Computed values

Ca1 Lu2 O4 (Pnma, no. 62); r2SCAN; bulk modulus B0: 127 GPa
Ho1 Rh3 Si7 (11-23) (R-3c, no. 167); r2SCAN+rVV10; work function φ: 4.2 eV
C4 Cu1 K3 N4 (R3c, no. 161); a fit to the RPA's screening (on r2SCAN's bands); screening parameter: 1.31 Å⁻¹
S3 Sb1 Sc1 (P21/m, no. 11); r2SCAN; atomic volume: 24 A^3/atom
Mo1 Pb1 Ti2 (P4/mmm, no. 123); r2SCAN; bulk modulus B0: 138 GPa
Ca1 Si1 Sr1 (Pnma, no. 62); vdW-DF-cx; theoretical band gap Eg: 0.4 eV
As4 Pb1 Si1 Zn2 (I-4, no. 82), temperature: 900, bands: hse06, carriers: holes, doping: 19; r2SCAN's bands fitted to HSE06's (with spin-orbit coupling); SOC-included HSE06 gap of the input bands: 0.59 eV
MgCu2-type ZrW2 (211); r2SCAN; γ_surf: 3.3 J/m²
S4 Zr3 (Cmmm, no. 65); r2SCAN; G-modulus: 52 GPa; Young's modulus: 133 GPa
NaNbO3 (R3c); TASK; theoretical band gap Eg: 3.8 eV; vs measured: NaNbO3 (Pbcm): band gap 3.4 eV (photoconductivity)
Ca1 O1 Se1 Zn1 (P63mc, no. 186); r2SCAN (remark: without LO-TO splitting); highest phonon wavenumber at q = 0 (without LO–TO splitting): 602 cm⁻¹
Bi2 Ge1 S4 (R-3m, no. 166); rev-vdW-DF2; magnetic moment per atom: 0.0 μB/atom